DFT results

We ran r2SCAN+rVV10 on the reaction Sn (adatom) + Si (top layer) → Sn (top layer) + Si (adatom) (an adatom's exchange into the top layer) on clean Si<sub>0.75</sub>Ge<sub>0.25</sub>(001)-(2×1) strained to Si (−1.0%) (2.36 nm² simulation cell) (remark: one random arrangement of the alloy) and found that its difference in zero-point energy between products and reactants (products minus reactants) is -0.01 eV.
When the etch step (*N)Si(OH)3 + H2O(g) + H2O(g) → *NH + H2O(g) + Si(OH)4(g) (H2O breaking the last Si-N back bond, with a second H2O as the proton's relay; once the site has reacted with 2 H2O) on a-Si<sub>3</sub>N<sub>4</sub> with 4.3 NH<sub>2</sub>/nm² and 4.3 NH/nm² (Si center with bond distances of 1.63, 1.64 and 1.64 Å to O and 1.71 Å to N before reaction, 1.71 Å bond cleaved, 1.16 nm² simulation cell) is calculated with r2SCAN+rVV10 (remark: its edge-sharing tetrahedra may be unusually reactive; one patch of a glass that a learned potential made; one site of one small amorphous model; the surface is metastable, as it has a lower form), the ΔE<sub>ZPE</sub> (separated reactants → separated products) is 0.02 eV.
We ran r2SCAN+rVV10 on the reaction Na-O + HF → Na-F + H-O of one molecule with one Na-O bond in Na<sub>2</sub>Si<sub>2</sub>O<sub>5</sub> (amorphous) (at one 2.39 Å bond picked as typical, with the attacked Na bonded to 4 O, and the leaving O to 1 Si and 5 Na at angles of 80°, 81°, 105°, 117° and 155° to the bond) (remark: a learned potential made the glass; other bonds change too; the molecule falls apart with no barrier) and found that its ZPE-corrected minus uncorrected reaction energy (both measured from the free gas and the empty glass) is 0.09 eV.
We ran r2SCAN+rVV10 on the reaction Si-N + HCl → Si-Cl + H-N of one molecule with one Si-N bond in Si<sub>2</sub>N<sub>2</sub>O (amorphous) (attack on Si bonded to 1 O and 3 N, at one 1.73 Å bond chosen for a low-energy TS, the leaving N linking 3 Si with angles of 93° and 156° to that bond) (remark: a learned potential made the glass; the attacked bond doesn't fully break) and found that its ZPE-corrected minus uncorrected reaction energy (both measured from the free gas and the empty glass) is 0.17 eV.
When the reaction O-H* + O-Pd(hfac)* → (O)2Pd* + Hhfac (later ligand exchange; following O-H* + Pd(hfac)2 → O-Pd(hfac)* + Hhfac; the grafted Pd is bonded to one O and one OH of the surface) on OH-functionalized amorphous SiO<sub>2</sub> (4.1 groups/nm²) (computational cell spanning 1.45 nm^2) is calculated with r2SCAN+rVV10 (remark: may be largely strain; one patch of a glass that a learned potential made), the ΔZPE (reactants → separated products) is -0.04 eV.
When the reaction Ta-N + HBr → Ta-Br + H-N of one molecule with one Ta-N bond in Ta<sub>3</sub>N<sub>5</sub> (amorphous) (single reaction site chosen for low E<sub>product</sub>, 1.94 Å bond, first shell of attacked Ta: 5 N, of leaving N: 3 Ta, θ at N = 100° and 102° relative to the bond) is calculated with r2SCAN+rVV10 (remark: a learned potential made the glass; other bonds change too; the molecule falls apart with no barrier; the attacked bond doesn't fully break), the ZPE-corrected minus uncorrected reaction energy (both measured from the free gas and the empty glass) is 0.16 eV.
We ran r2SCAN+rVV10 on the etch step (*Si)SiF3 + F2(g) → *SiF + SiF4(g) (F2 breaking the last Si-Si back bond; once the site has reacted with 2 F2) on slab of Si(110) whose top-layer atoms are each capped with one F (lateral cell size: 1.25 nm²) (remark: may include the relief of strain in an etched pit) and found that its ΔE<sub>ZPE</sub> (separated reactants → separated products) is 0.05 eV.
When the ligand transfer Cl* + Ga(CH3)3 → CH3* + GaCl(CH3)2, which hands CH3 to a top Ni atom (originally bonded to 5 Cl) on NiCl2(10-14) (1.44 nm² cell) is calculated with r2SCAN+rVV10 (remark: its electronic state is in doubt; the product has a lower form), the ZPVE correction to ΔE<sub>rxn</sub> (separated products relative to separated reactants) is -0.01 eV.
We ran r2SCAN+rVV10 on the reaction Al-N + CH3OH → Al-OCH3 + H-N of one molecule with one Al-N bond in AlN (amorphous) (one typical reaction site, bond length 1.89 Å, first shell of the attacked Al: 4 N, of the leaving N: 4 Al at 100°, 121° and 122° to the bond) (remark: a learned potential made the glass; other bonds change too; the molecule falls apart with no barrier; the attacked bond doesn't fully break) and found that its ZPE-corrected minus uncorrected reaction energy (both measured from the free gas and the empty glass) is 0.14 eV.
We ran r2SCAN+rVV10 on the ligand transfer Cl* + HCOOH → HCOO* + HCl, which hands HCOO to a top Ga atom (originally bonded to 3 N and 2 Cl) on GaN (0001) slab carrying 0.75 Cl per top Ga (in-plane supercell area: 1.05 nm2) (remark: other bonds change too; the polar slab has an unscreened field; the product has a lower form) and found that its ZPVE correction to ΔE<sub>rxn</sub> (separated products relative to separated reactants) is -0.13 eV.
We ran r2SCAN+rVV10 on the etch step (*Ge)2(*SiF)GeF → the surface without it + GeF2(g) (GeF2 leaving, with its neighbour's F; once the site has reacted with 1 F2) on bare Si0.5Ge0.5(100), with buckled dimers (p(2×2)) (1.22 nm² cell) (remark: for the first to leave a perfect terrace; one random arrangement of the alloy; other bonds change too) and found that its ΔE<sub>ZPE</sub> to the separated products is -0.11 eV.
We ran r2SCAN+rVV10 on the etch step F2(g) → 2 F (each on 2 Zr), with the surface's Zr-O and O-O formed, and Zr-O parted (F2 breaking its F-F bond) on uncovered monoclinic ZrO<sub>2</sub> (001) (in-plane supercell area: 1.07 nm2) (remark: other bonds change too; the surface is metastable, as it has a lower form) and found that its ΔZPE of reaction (separated reactants → product) is 0.07 eV.
We ran r2SCAN+rVV10 on the reaction SiH4(g) + NH2* → NH(SiH3)* + H2(g) (exchange with a surface group; the molecule's Si atom gives one of its own H atoms to the leaving group, and takes the surface's) at a surface In atom on InN(0001) with H background coverage around the reaction site (H coverage of 3/4 monolayer, adjacent In-H group, surface supercell of 1.30 nm²) (remark: the surface rearranged as it relaxed) and found that its ZPE(separated products) − ZPE(separated reactants) is -0.19 eV.
When the reaction Me* → CH2* + H* (ligand's decomposition on a metal; following CH4 → Me* + H) on pristine Rh(111) surface (0.99 nm² simulation cell) is calculated with r2SCAN+rVV10 (remark: r2SCAN+rVV10's magnetism here may be an artefact; the initial surface has a lower form), the difference in zero-point energy between products and reactants (products minus reactants) is -0.19 eV.
When the reaction Br* + H* → HBr(g) (recombinative desorption) at the two atoms of one dimer (Si-Br and Si-H) on otherwise H-covered 3C-SiC(001)-2×1 (1.52 nm² cell) is calculated with r2SCAN+rVV10, the zero-point vibrational contribution to the energy of reaction to the separated products is -0.13 eV.